## W₂CoPt (space group Pmmm)
DFT-r2SCAN results
K_0: 277 GPa

## Ti₂Nb₃Ni₅ (space group P4/mmm)
DFT-r2SCAN results
K_0: 191 GPa

## ScRuIn₅ (space group P4/mmm)
DFT-HSE06 results
K_0: 83 GPa

## MnCdAl₂ (space group I4/mmm)
MACE-MPA-0 (machine-learned potential) results
remark: not the ground state
K_0: 80 GPa

## Ru2RhAl4 (space group R-3m)
MACE-MPA-0 (machine-learned potential) results
K_0: 162 GPa

## Pb₂SnS₃ (space group Immm), optimized from an Immm cell
DFT-r2SCAN results
K_0: 58 GPa

## Fe5Co4Mn (space group P4/mmm)
MACE-MPA-0 (machine-learned potential) results
K_0: 179 GPa

## Rh₃PtAl₄ (space group Pmmm)
DFT-PBEsol results
K_0: 210 GPa

## Pd₃Ni₃Cd₂ (space group Pmmm)
DFT-PBEsol results
K_0: 167 GPa

## β-O
rev-vdW-DF2 results
K_0: 5 GPa
experiment: O2 (solid): bulk modulus = 3.6 GPa (7 K)

## TaCo₂Al₅ (space group I4/mmm), at 6 gigapascals
DFT-HSE06 results
K_0: 186 GPa

## V₄Mn (space group I4/m)
MACE-MPA-0 (machine-learned potential) results
K_0: 207 GPa

## Mg₂GdCu (space group I4/mmm), at the lattice parameters of Mg₂GdAg
DFT-PBEsol results
K_0: 39 GPa

## Ta₂Mo₅ (space group C2/m), at the lattice parameters of V₂Mo₅
DFT-r2SCAN results
K_0: 353 GPa

## Zr4HfWN6 (space group C2/m)
PET-OMat-S (machine-learned potential) results
K_0: 149 GPa

## EuCoZn3 (space group Pm-3m)
SevenNet-l3i5 (machine-learned potential) results
K_0: 59 GPa

## Cd₄SSe₂Te (space group I4̄2m)
DFT-PBEsol results
K_0: 51 GPa

## RuCu₄Ag₄ (space group I4/mmm)
PET-OMat-S (machine-learned potential) results
K_0: 123 GPa

## Zr₃TaGe₂ (space group P3̄m1)
PET-OMat-S (machine-learned potential) results
K_0: 126 GPa

## TiTa4Re5 (space group P4/mmm), on the lattice of TiTa4Mn5
DFT-PBEsol results
K_0: 498 GPa

## LaIrSbO₆ (space group P312)
SevenNet-l3i5 (machine-learned potential) results
K_0: 140 GPa

## Cd₃N (space group P6̄m2)
DFT-PBEsol results
K_0: 72 GPa

## HfMoS₂Te₂ (space group P6̄m2)
rev-vdW-DF2 results
K_0: 41 GPa

## PdPtTi2 (space group Pm)
MACE-MPA-0 (machine-learned potential) results
remark: doubtful
K_0: 168 GPa